DFT results

transition-state theory on ωB97M-V//r²SCAN+rVV10 gives the ligand transfer F* + B(CH3)3 → CH3* + BF(CH3)2, which hands CH3 to a top Zr atom (originally bonded to 5 F and 3 O) on fluorinated monoclinic ZrO2(-111) surface at a F coverage of 18.0 nm⁻² (1.33 nm² slab cell) (remark: r2SCAN+rVV10 missed its lab check on barriers; the starting site has a lower form; the surface is metastable, as it has a lower form) a log10 of the rate per vacant site in s⁻¹ for barrier crossing from the gas phase, 1 Torr and 150 °C of -11.8, a log10 of the rate per vacant site in s⁻¹ for barrier crossing from the gas phase, 1 Torr and 250 °C of -9.7, a log10 of the rate per vacant site in s⁻¹ for barrier crossing from the gas phase, 1 Torr and 350 °C of -8.2, a log10 of the surface reaction rate constant in s⁻¹ at 150 °C, from the adsorbed state of -5.2, a log10 of the surface reaction rate constant in s⁻¹ at 250 °C, from the adsorbed state of -2.3 and a log10 of the surface reaction rate constant in s⁻¹ at 350 °C, from the adsorbed state of -0.3.

transition-state theory on rev-vdW-DF2//r²SCAN+rVV10 gives the etch step CF3I(g) → CF3 (near the surface, with no covalent bond to it) + I (on 2 Ni) (CF3I breaking its C-I bond) on clean (100) surface of NiO (1.38 nm² slab cell) (remark: not checked against measurements; a structure isn't fully relaxed; its electronic state is in doubt; no Hubbard U) a log10 of the rate per vacant site in s⁻¹ for barrier crossing from the gas phase, 1 Torr and 25 °C of -2.9, a log10 of the rate per vacant site in s⁻¹ for barrier crossing from the gas phase, 1 Torr and 250 °C of -0.8, a log10 of the rate per vacant site in s⁻¹ for barrier crossing from the gas phase, 1 Torr and 600 °C of 0.5, a log10 of the surface reaction rate constant in s⁻¹ at 25 °C, from the adsorbed state of 0.6, a log10 of the surface reaction rate constant in s⁻¹ at 250 °C, from the adsorbed state of 6.1 and a log10 of the surface reaction rate constant in s⁻¹ at 600 °C, from the adsorbed state of 9.0.

transition-state theory on HSE06-D3(BJ)//r²SCAN+rVV10 predicts that the reaction O-AlMe2* + H2O2 → O-AlMe(OOH)* + CH4 (co-reactant's ligand exchange; following O-H* + AlMe3 → O-AlMe2* + CH4; the grafted Al is bonded to one O and one OH of the surface) on α-cristobalite SiO2(101) slab with 4.9 single Si–OH groups per square nanometer of surface (A_cell = 1.63 nm²) (remark: r2SCAN+rVV10 missed its lab check on barriers) has a base-10 logarithm of the forward reaction rate (s⁻¹ per vacant site) for the gaseous reactant at 1 Torr and 100 °C of 1.9, a base-10 logarithm of the forward reaction rate (s⁻¹ per vacant site) for the gaseous reactant at 1 Torr and 200 °C of 1.8, a base-10 logarithm of the forward reaction rate (s⁻¹ per vacant site) for the gaseous reactant at 1 Torr and 300 °C of 1.8, a base-10 logarithm of the forward reaction rate (s⁻¹ per vacant site) for the gaseous reactant at 1 Torr and 400 °C of 1.8, a base-10 logarithm of the forward reaction rate constant (s⁻¹) from the adsorbed complex at 100 °C of 2.7 and a base-10 logarithm of the forward reaction rate constant (s⁻¹) from the adsorbed complex at 200 °C of 4.8.

transition-state theory on r²SCAN+rVV10 gives the ligand transfer F* + SiBr4 → Br* + SiFBr3, which hands Br to a top Al atom (originally bonded to 3 O and 3 F) on fluorinated α-Al2O3 (0001) surface with an F coverage of 15.3 nm⁻² (1.37 nm² slab cell) (remark: this method missed its lab check on barriers; a higher saddle may lie on the way; a surface atom is also pulled from its site) a log10 of the rate per vacant site in s⁻¹ for barrier crossing from the gas phase, 1 Torr and 150 °C of -33.5, a log10 of the rate per vacant site in s⁻¹ for barrier crossing from the gas phase, 1 Torr and 250 °C of -26.8, a log10 of the rate per vacant site in s⁻¹ for barrier crossing from the gas phase, 1 Torr and 350 °C of -22.3, a log10 of the surface reaction rate constant in s⁻¹ at 150 °C, from the adsorbed state of -25.1, a log10 of the surface reaction rate constant in s⁻¹ at 250 °C, from the adsorbed state of -17.8 and a log10 of the surface reaction rate constant in s⁻¹ at 350 °C, from the adsorbed state of -12.9.

transition-state theory on HSE06-D3(BJ)//r²SCAN+rVV10 gives the reaction H2O(g) → OH* + H* (dissociative adsorption; OH goes to the Ga atom and H to the As atom) at two bonded surface atoms (bare Ga and bare As) on bare A face of GaAs(111) reconstructed with 2×2 periodicity (in-plane supercell area 1.66 nm²) (remark: r2SCAN+rVV10 missed its lab check on barriers) a log₁₀ of the rate of crossing the barrier from the gas, per free site, in s⁻¹, at p = 1 Torr and T = 400 °C of -3.6, a log₁₀ of the rate of crossing the barrier from the gas, per free site, in s⁻¹, at p = 1 Torr and T = 550 °C of -2.4, a log₁₀ of the rate of crossing the barrier from the gas, per free site, in s⁻¹, at p = 1 Torr and T = 700 °C of -1.6, a log10 of the surface reaction rate constant in s⁻¹, starting from the adsorbed state, at 400 °C of 3.0, a log10 of the surface reaction rate constant in s⁻¹, starting from the adsorbed state, at 550 °C of 4.7 and a log10 of the surface reaction rate constant in s⁻¹, starting from the adsorbed state, at 700 °C of 5.8.

transition-state theory on rev-vdW-DF2//r²SCAN+rVV10 gives the reaction Si2H6(g) → SiH3* + SiH3* (dissociative adsorption; SiH3 goes to the In adatom and SiH3 to the In rest atom) at an adatom and the nearest rest atom (bare In and bare In) on clean InN(0001)-(2×2) with In adatoms (in-plane supercell area 1.30 nm²) (remark: r2SCAN+rVV10 missed its lab check on barriers; a lower path may exist; its electronic state is in doubt) a log₁₀ of the rate of crossing the barrier from the gas, per free site, in s⁻¹, at p = 1 Torr and T = 400 °C of -1.3, a log₁₀ of the rate of crossing the barrier from the gas, per free site, in s⁻¹, at p = 1 Torr and T = 550 °C of -0.5 and a log₁₀ of the rate of crossing the barrier from the gas, per free site, in s⁻¹, at p = 1 Torr and T = 700 °C of 0.0.

transition-state theory on RPBE//r²SCAN+rVV10 predicts that the etch step (*Ge)(*Si)(*SiF)GeF + HF(g) → (*Ge)(*SiF)GeF2 + *SiH (HF breaking the Ge-Si back bond) on Si0.5Ge0.5(100)-(2×1), with one F on each dimer atom (at the Ge that starts bonded to F at 1.75, Si at 2.40, Si at 2.47 and Ge at 2.44 Å, whose 2.40 Å bond breaks, 1.22 nm² cell) (remark: r2SCAN+rVV10 missed its lab check on barriers; one random arrangement of the alloy) has a base-10 logarithm of the reaction rate in s⁻¹ per unoccupied site, starting from the gaseous reactant at 1 Torr and 25 °C of -23.6, a base-10 logarithm of the reaction rate in s⁻¹ per unoccupied site, starting from the gaseous reactant at 1 Torr and 250 °C of -12.3 and a base-10 logarithm of the reaction rate in s⁻¹ per unoccupied site, starting from the gaseous reactant at 1 Torr and 600 °C of -6.1.

transition-state theory on r²SCAN+rVV10 gives the reaction Ga(CH3)3(g) + NH2* → NH(Ga(CH3)2)* + CH4(g) (exchange with a surface group; the two bonds swap partners) at a surface Al atom on otherwise adsorbate-free AlN(10-10) surface (adjacent N-H group, surface supercell of 1.23 nm²) (remark: not checked against measurements; other bonds change too; the reference surface relaxed to a lower form; the surface rearranged as it relaxed) a log₁₀ of the rate of crossing the barrier from the gas, per free site, in s⁻¹, at p = 1 Torr and T = 1100 °C of 4.1, a log₁₀ of the rate of crossing the barrier from the gas, per free site, in s⁻¹, at p = 1 Torr and T = 1350 °C of 3.5 and a log₁₀ of the rate of crossing the barrier from the gas, per free site, in s⁻¹, at p = 1 Torr and T = 1600 °C of 3.0.

transition-state theory on r²SCAN+rVV10 gives the reaction C2H4(g) → C2H4* (addition to dangling bonds; one C atom bonds to each site) at the two atoms of the upper terrace's last dimer (bare Si and bare Si) on otherwise H-covered Si(001)-2×1 with rebonded SB steps (4.73 nm² cell) (remark: this method missed its lab check on barriers) a log₁₀ of the rate of crossing the barrier from the gas, per free site, in s⁻¹, at p = 1 Torr and T = 400 °C of 4.8, a log₁₀ of the rate of crossing the barrier from the gas, per free site, in s⁻¹, at p = 1 Torr and T = 600 °C of 4.1, a log₁₀ of the rate of crossing the barrier from the gas, per free site, in s⁻¹, at p = 1 Torr and T = 800 °C of 3.8 and a log₁₀ of the rate of crossing the barrier from the gas, per free site, in s⁻¹, at p = 1 Torr and T = 1000 °C of 3.5.

transition-state theory on HSE06-D3(BJ)//r²SCAN+rVV10 predicts that the reaction Ge-H* + AlCl3 → Ge-Cl* + AlHCl2 (ligand's swap with surface hydrogen) on Ge(100)-(2×1), with one H on each dimer atom (1.28 nm² cell) (remark: not checked against measurements; the products lie above the transition state) has a log₁₀ of the rate of crossing the barrier from the gas, per free site, in s⁻¹, at p = 1 Torr and T = 200 °C of 3.3, a log₁₀ of the rate of crossing the barrier from the gas, per free site, in s⁻¹, at p = 1 Torr and T = 300 °C of 3.0, a log₁₀ of the rate of crossing the barrier from the gas, per free site, in s⁻¹, at p = 1 Torr and T = 400 °C of 2.8, a log10 of the surface reaction rate constant in s⁻¹, starting from the adsorbed state, at 100 °C of 1.8, a log10 of the surface reaction rate constant in s⁻¹, starting from the adsorbed state, at 200 °C of 4.1 and a log10 of the surface reaction rate constant in s⁻¹, starting from the adsorbed state, at 300 °C of 5.6.

transition-state theory on rev-vdW-DF2//r²SCAN+rVV10 predicts that the etch step (*N)2(*NH)SiF + HF(g) → (*N)2SiF2···*NH2 (HF adding across the Si-N back bond (to *NH), with a neighbouring group of the surface as the proton's relay) on β-Si3N4(0001) with a NH2 coverage of 6.0 nm⁻² and a NH coverage of 6.0 nm⁻² (1.50 nm² slab cell) (remark: r2SCAN+rVV10 missed its lab check on barriers; a higher saddle may lie on the way; other bonds change too) has a log10 of the rate per vacant site in s⁻¹ for barrier crossing from the gas phase, 1 Torr and 250 °C of -3.9, a log10 of the rate per vacant site in s⁻¹ for barrier crossing from the gas phase, 1 Torr and 600 °C of -1.7, a log10 of the surface reaction rate constant in s⁻¹ at 25 °C, from the adsorbed state of -10.2, a log10 of the surface reaction rate constant in s⁻¹ at 250 °C, from the adsorbed state of -0.7 and a log10 of the surface reaction rate constant in s⁻¹ at 600 °C, from the adsorbed state of 4.3.

transition-state theory on r²SCAN+rVV10 predicts that the ligand transfer F* + CCl4 → Cl* + CFCl3, which hands Cl to a top Al atom (originally bonded to 4 F and 2 O) on AlOF in the amorphous phase (1.39 nm² slab cell) (remark: this method missed its lab check on barriers; a higher saddle may lie on the way; one site of one small amorphous model; the starting site has a lower form) has a log10 of the rate per vacant site in s⁻¹ for barrier crossing from the gas phase, 1 Torr and 150 °C of -6.0, a log10 of the rate per vacant site in s⁻¹ for barrier crossing from the gas phase, 1 Torr and 250 °C of -4.5, a log10 of the rate per vacant site in s⁻¹ for barrier crossing from the gas phase, 1 Torr and 350 °C of -3.5, a log10 of the surface reaction rate constant in s⁻¹ at 150 °C, from the adsorbed state of -0.9, a log10 of the surface reaction rate constant in s⁻¹ at 250 °C, from the adsorbed state of 1.6 and a log10 of the surface reaction rate constant in s⁻¹ at 350 °C, from the adsorbed state of 3.3.

transition-state theory on rev-vdW-DF2//r²SCAN+rVV10 gives the etch step (*Si)3CH + CF3(g) → (*Si)3C• + CHF3(g) (CF3• taking H) on H-terminated 4H-SiC(000-1) (one H per surface C atom) (A_cell = 0.98 nm²) (remark: r2SCAN+rVV10 missed its lab check on barriers; on the hexagonally stacked one of this polytype's two terraces; semilocal DFT tends to lower or remove radicals' barriers) a base-10 logarithm of the reaction rate in s⁻¹ per unoccupied site, starting from the gaseous reactant at 1 Torr and 250 °C of 4.5 and a base-10 logarithm of the reaction rate in s⁻¹ per unoccupied site, starting from the gaseous reactant at 1 Torr and 600 °C of 3.9.

transition-state theory on r²SCAN+rVV10 predicts that the reaction AsH3(g) → AsH2* + H* (dissociative adsorption; AsH2 goes to the Ge atom and H to the Sn atom) at the two atoms of one dimer (bare Ge and bare Sn) on Ge(001)-(2×1):H surface, apart from the reacting sites (in-plane supercell area 2.56 nm²) (remark: this method missed its lab check on barriers; a lower path may exist) has a log₁₀ of the rate of crossing the barrier from the gas, per free site, in s⁻¹, at p = 1 Torr and T = 300 °C of 2.1, a log₁₀ of the rate of crossing the barrier from the gas, per free site, in s⁻¹, at p = 1 Torr and T = 400 °C of 2.1, a log₁₀ of the rate of crossing the barrier from the gas, per free site, in s⁻¹, at p = 1 Torr and T = 500 °C of 2.1, a log10 of the surface reaction rate constant in s⁻¹, starting from the adsorbed state, at 300 °C of 6.1, a log10 of the surface reaction rate constant in s⁻¹, starting from the adsorbed state, at 400 °C of 7.0 and a log10 of the surface reaction rate constant in s⁻¹, starting from the adsorbed state, at 500 °C of 7.7.

transition-state theory on HSE06-D3(BJ)//r²SCAN+rVV10 gives the ligand transfer Cl* + HI → I* + HCl, which hands I to a top Cu atom (originally bonded to 3 Cl) on (110) facet of CuCl (1.60 nm² slab cell) (remark: r2SCAN+rVV10 missed its lab check on barriers; a lower path may exist; the whole slab distorted, so it may not be the real surface) a log10 of the rate per vacant site in s⁻¹ for barrier crossing from the gas phase, 1 Torr and 150 °C of 3.7, a log10 of the rate per vacant site in s⁻¹ for barrier crossing from the gas phase, 1 Torr and 250 °C of 3.3, a log10 of the rate per vacant site in s⁻¹ for barrier crossing from the gas phase, 1 Torr and 350 °C of 3.1, a log10 of the surface reaction rate constant in s⁻¹ at 150 °C, from the adsorbed state of 7.8, a log10 of the surface reaction rate constant in s⁻¹ at 250 °C, from the adsorbed state of 8.5 and a log10 of the surface reaction rate constant in s⁻¹ at 350 °C, from the adsorbed state of 9.0.

transition-state theory on RPBE//r²SCAN+rVV10 predicts that the reaction NH2N(CH3)2(g) → NH2* + N(CH3)2* (dissociative adsorption; NH2 goes to the N rest atom and N(CH3)2 to the Ga adatom) at an adatom and the nearest rest atom (bare Ga and bare N) on clean GaN(000-1)-2×2 with Ga adatoms (1.05 nm² cell) (remark: r2SCAN+rVV10 missed its lab check on barriers) has a log₁₀ of the rate of crossing the barrier from the gas, per free site, in s⁻¹, at p = 1 Torr and T = 700 °C of -1.3, a log₁₀ of the rate of crossing the barrier from the gas, per free site, in s⁻¹, at p = 1 Torr and T = 900 °C of -0.9, a log₁₀ of the rate of crossing the barrier from the gas, per free site, in s⁻¹, at p = 1 Torr and T = 1100 °C of -0.5, a log10 of the surface reaction rate constant in s⁻¹, starting from the adsorbed state, at 700 °C of 5.9, a log10 of the surface reaction rate constant in s⁻¹, starting from the adsorbed state, at 900 °C of 7.1 and a log10 of the surface reaction rate constant in s⁻¹, starting from the adsorbed state, at 1100 °C of 7.9.